* gas-phase reaction As(NCO)3 → As(NCO)2 + NCO: r2SCAN-D4//PBE0-D3(BJ) (remark: not checked against measurements) bond dissociation enthalpy at 298 K 306.1 kJ/mol
* gaseous Ru(O2CH)⁻, quintet, anion of: (formato)ruthenium: ωB97M-V//ωB97X-D3(BJ) (remark: the triplet is spin-contaminated, so the true gap may differ much) electronic energy of the triplet relative to the quintet 0.20 eV
* rutile-structured TiO2 with 2 aluminum substituted for titanium and 1 missing oxygen atom per 8 formula units, lowest arrangement found, (110) film at -1% biaxial strain, space group Cm, the ideal rutile cell's axes a ≤ b, single domain at 0 K and fixed strain: DFT (LDA) (remark: the same calculation in r2SCAN+rVV10 missed its lab check; undoped rutile TiO2 comes out much too soft) lowest principal static permittivity 23.3, middle principal static permittivity 29.2, highest principal static permittivity 46.8
* Rh in Fm-3m, cubic, interstitial sulfur (S_i), under 1 bar each of H2S and H2, if no compound forms: PBEsol on rescaled r2SCAN geometries (remark: not checked against measurements) log10 of the solubility in S atoms per host atom (100 °C) -32.0, log10 of the solubility in S atoms per host atom (400 °C) -19.1, log10 of the solubility in S atoms per host atom (800 °C) -13.0
* Si2H6(ads) → SiH3SiH2(ads) + H(ads) on TiSi2(111) (C54 phase, Si termination, Si precoverage 8.8 nm⁻²), 1.36 nm² cell: rev-vdW-DF2 (remark: this method missed its lab check on clean surfaces' barriers) activation barrier from the adsorbed reactant 0.82 eV, reverse activation barrier from the separately adsorbed products 1.45 eV, energy of the transition state relative to the gas-phase reactant 0.45 eV
* polar orthorhombic (Pca21) Hf0.5Zr0.5O2 with Ge on 3.12% of the cation sites, stress-free, one quasi-random Zr16Hf15GeO64 cell, lowest unconstrained path found for polarization reversal in 32 formula units: HSE06 on r2SCAN+rVV10 geometries (remark: not checked against measurements) switching barrier 29.3 meV per formula unit
* (001) facet of monoclinic-phase HfO2, fluorinated to 7.6 bridging F per nm², surface Hf atom (bonded to 4 O and 2 F, and to Cl of the adsorbate; 1.0 Å below the adsorbate-free surface's top heavy atom) beside intact adsorbed HfCl4, coverage 0.95 per nm²: r2SCAN on r2SCAN+rVV10 geometries (remark: one of several forms of this termination; the surface is metastable, as it has a lower form) Bader charge of Hf (ground state) 2.65 e, Bader charge of Hf (with the core hole, counting its charge) 2.80 e
* the reaction SiH3I* → SiH3* + I* on Si-terminated IrSi(011) (axes b < a < c): rev-vdW-DF2 (remark: the saddle has no imaginary mode on a rigid slab; it probably has a faster way to split; the saddle is mainly another motion than the bond's breaking) Si-I distance in the transition state (breaking bond) 2.50 Å, net Bader charge on the adsorbate in the transition state 0.09 e, zero-point correction to the forward barrier 0.00 eV
* AlMe3 adsorbed on GaN(0001), with three Cl for every four top Ga atoms, coverage 0.95 per nm², intact: rev-vdW-DF2//r2SCAN+rVV10 (remark: not checked against measurements; the slab has an unscreened polarization field; counts from the monomer, though the vapour can be largely dimers; at best metastable, as a reacted form is lower in r2SCAN+rVV10; a bond of the surface opens) adsorption energy (negative if bound) -0.66 eV
* gas-phase dissociative electron attachment e⁻ + GeCl3(NEtMe) → GeCl2(NEtMe) + Cl⁻: ωB97M-V//ωB97X-D3(BJ) (remark: not checked against measurements) thermochemical threshold energy at 0 K 0.21 eV
* gaseous Ir(CO)(NH3), name: ammine(carbonyl)iridium: ωB97M-V//ωB97X-D3(BJ) Ir 5d share of the extra electron's orbital in the relaxed anion 98 %, root-mean-square radius of the extra electron's orbital in the relaxed anion 1.2 Å
* oxygen interstitial (O_i) in amorphous In-Zn oxide with In:Zn = 5:1, at a site where it rests at charge 0 as a peroxide ion, with O bonded to Zn at 1.98 Å, Zn at 2.05 Å, In at 2.22 Å, and O bonded to Zn at 2.01 Å, In at 2.42 Å, In at 2.44 Å: DFT-r2SCAN (remark: a learned potential made the glass; not checked against measurements, and a related check on crystals missed; the RPA puts such levels lower in energy; one site in one model; includes a lasting rearrangement of the glass) transition level below conduction band (0/-2) 0.35 eV
* Sc,Nb co-doped antipolar orthorhombic Pbca Hf0.5Zr0.5O2 with 12.5% Sc and 12.5% Nb on the cation sites, stress-free, one quasi-random Hf12Zr12Sc4Nb4O64 cell: r2SCAN+rVV10 volume per cation site 32.76 Å³
* GeAsSe in Pnna, orthorhombic, substitutional boron impurity at the selenium site (B_Se), with the pure elements as reservoirs: rev-vdW-DF2 with HSE06 band edges (remark: not checked against measurements) formation energy with Fermi level in mid gap 3.01 eV, most stable charge with Fermi level in mid gap 0.00 e
* a free-standing (111) film of 5 cation layers cut from polar orthorhombic (Pca21) Hf0.5Zr0.5O2, polar axis c, Hf and Zr in alternate planes, with 4 × (O replaced by NH) on each face per 45 Å² cell: r2SCAN+rVV10 (remark: not checked against measurements) change from the bulk in the spacing between cation layers 1 and 2 (counted from the polarization's positive face) -1.6 %, change from the bulk in the spacing between cation layers 2 and 3 (counted from the polarization's positive face) 0.5 %, change from the bulk in the spacing between cation layers 3 and 4 (counted from the polarization's positive face) 0.8 %, change from the bulk in the spacing between cation layers 4 and 5 (counted from the polarization's positive face) -1.1 %
* zinc-blende InP in F-43m, vacancy of P, charge -1, atom: In with 3 P at 2.59 to 2.74 Å and 1 In at 3.04 Å, 2.2 Å from the defect: HSE06 ΔSCF on r2SCAN geometries (remark: such values missed their lab check, which had only other elements; one k-point can split like atoms by about 0.3 eV) core-level In 3d binding-energy shift (relative to the perfect crystal) -0.44 eV